1. defect chalcopyrite CdIn2Se4 (I-4), neutral Cd vacancy, Cd-rich: r2SCAN+rVV10 defect formation energy 3.59 eV